DFT results

isolated Mo adatom on Cu(100) whose top layer contains Pd at a fraction of 1/4 by r²SCAN+rVV10 (remark: this method missed its lab check on metal adatoms; the added element's arrangement is assumed) => E_ads (vs. isolated atom, negative = bound) -2.747 eV
single Ru adatom on a (1×1) Pd bilayer on Ru(0001) by r²SCAN+rVV10 (remark: this method missed its lab check on metal adatoms; the added element's arrangement is assumed) => E_ads (vs. isolated atom, negative = bound) -3.989 eV
single Mo adatom on a (1×1) Ag bilayer on Mo(110) by RPBE (remark: the same calculation in r2SCAN+rVV10 missed its lab check on metal adatoms; a lower site may have been missed; the added element's arrangement is assumed) => E_ads (vs. isolated atom, negative = bound) -1.727 eV